First-principles data

[ωB97M-V/SMD//B3LYP-D4] attack of HF2⁻ on Si(OH)3-OHf(OH)3 (a cluster representing hafnium silicate) that breaks the Si–O bond in water, 3 further explicit waters, etchant at 1 mol/L, associative path (remark: this method missed its lab check; the change with temperature is unreliable; the metal has fewer neighbors than in many solids, so may react far more easily than its film; the metal may hold too few waters; forms with a further bridge, which can be much lower, were left out): largest free energy barrier at 80 °C measured from the reactants or any preceding minimum = 56.4 kJ/mol, log₁₀(k_TST/s⁻¹) per bond (80 °C, [etchant] = 1 M) = 4.5
[r2SCAN] w-AlN, Hf_Al-Va_N associate, net spin 0 μB at charge +2 and 1 μB at charge +1 (remark: the pair isn't bound at some charges; such values missed their lab check): FWHM at 0 K of the luminescence from electron capture by a centre of charge +2 = 0.50 eV, 0 K emission peak width (FWHM) for capture of a VBM hole by the +1 charge state = 0.49 eV
[HSE06] Si2N2O (Cmc21), Co on Si's site, charge -1, spin 2, about C1 symmetry, nucleus: Si with 1 O at 1.63 Å and 3 N at 1.68 to 1.74 Å, 3.06 Å from the atom with the most spin (remark: the isotropic part lacks core polarization): isotropic ²⁹Si hyperfine parameter A_iso = -2.13 MHz, ²⁹Si dipolar hyperfine coupling T (A∥ = a_iso + 2T) = -0.58 MHz
[RPBE at r2SCAN's lattice] ordered Hf0.5Zr0.5O2 (Pc, No. 7), C_O-W_Hf associate, polar orthorhombic phase, Hf and Zr in alternate (001) planes, charge 0, at a 3-fold site of O, C1 symmetry: C–W bond length at the defect = 1.794 angstrom
[HSE06 on r2SCAN geometries] amorphous indium gallium oxide with an atomic In:Ga ratio of 1:2, O atom (bonded to 1 In and 2 Ga; 3.13 Å from the defect) at interstitial H (charge -1; as a hydroxyl; nearest metals Ga at 2.4 Å, In at 2.7 Å, Ga at 2.8 Å, Ga at 3.1 Å and Ga at 3.2 Å) (remark: such values missed their lab check; a learned potential made the glass; metals trap two of the electrons, and in HSE06 such forms are almost never as stable as charge +1; includes a lasting rearrangement of the glass): ¹⁷O quadrupole coupling constant (C_Q) = 5.51 MHz
[rev-vdW-DF2] SiH2Cl on Si-terminated tetragonal WSi2(112) with 14.5 preadsorbed F atoms per nm², 1.24 nm² cell (remark: this method missed its lab check on clean surfaces; the surface itself rearranges; the layer rearranges into a lower form than its reference; the layer has a lower arrangement that the search missed; may include a further rebuilding of the surface): ΔE_form with SiH4, HCl and H2 gases as the energy reference = -0.53 eV, change in E_ads with respect to the pristine surface (positive = less strongly bound) = 1.16 eV
[PBEsol ΔSCF on r2SCAN+rVV10 geometries] bare Pd(111), C atom (bonded to H and 2 C, and to Pd of the surface) of intact adsorbed Ru(EtCp)2, coverage 0.95 per nm² (remark: not checked against measurements; partly dissociated, with a bond stretched by over 18%): C 1s core-level shift (CLS), vacuum-aligned by adding the adsorbate-free surface's work function, referenced to C bonded to H, 2 C and Ru in an isolated Ru(EtCp)2 molecule (heavy-neighbour distances 1.43, 1.43 and 2.18 Å) = -0.65 eV
[optB88-vdW//rev-vdW-DF2] surface reaction AlH(CH3)2(ads) → Al(CH3)2(ads) + H(ads) on Al/Ir-terminated IrAl(110) initially covered with 9.8 F adatoms per nm², 1.02 nm² cell (remark: the same calculation in rev-vdW-DF2 missed its lab check on clean surfaces' barriers; the layer has a lower arrangement that the search missed; the saddle has no imaginary mode on a rigid slab; the surface itself rearranges; the layer rearranges into a higher form than its reference, and a lower one may exist; the search may have missed a lower arrangement of the layer; may include a further rebuilding of the surface): transition-state energy relative to the gas-phase reactant = -3.59 eV
[HSE06] wurtzite GaN, Zn_Ga-Zn_Ga associate, charge -1, spin 1/2, about Cs symmetry, nucleus: Ga with 4 N at 1.92 to 1.95 Å, 3.7 Å from the atom with the most spin, mean of 2 alike: CQ(⁶⁹Ga) = -6.61 MHz, asymmetry of the EFG tensor = 0.16, spin density integrated over the atom's Voronoi cell = -0.002 electrons, integrated s spin density inside the atomic PAW sphere = -0.001 electrons, p-projected spin magnetization within the atom's PAW sphere = -0.002 electrons, d-projected spin magnetization within the atom's PAW sphere = 0.001 electrons
[HSE06 on r2SCAN geometries] a-InGaZnO (In:Ga:Zn = 1:1:2), Zn atom (bonded to 4 O; 3.07 Å from the defect) at interstitial H (charge +1; as a hydroxyl; nearest metals Zn at 2.3 Å, Zn at 2.4 Å, Ga at 2.8 Å, Zn at 3.1 Å and Ga at 3.2 Å) (remark: such values missed their lab check; a learned potential made the glass): ⁶⁷Zn quadrupolar coupling constant C_Q = 50.7 MHz
[PBE0-D3(BJ)//ωB97X-D3(BJ)] oxidative addition of HCl to Ir(hfac)(CO) in the gas phase, giving IrH(hfac)Cl(CO), hfac: hexafluoroacetylacetonate (remark: the same calculation in ωB97M-V missed its lab check on transition metals' reaction enthalpies): enthalpy of reaction at 298 K = -198.2 kJ/mol
[r2SCAN+rVV10 on rev-vdW-DF2 geometries] bare Ir(111), ordered monolayer of the thiol C12H10S (R-SH → RS* + ½ H2, R = biphenyl-4-yl), 5.24 molecules per nm², 2 per cell (remark: this kind of calculation missed its lab check; such changes were mostly too negative): coating-induced work function change = -2.79 eV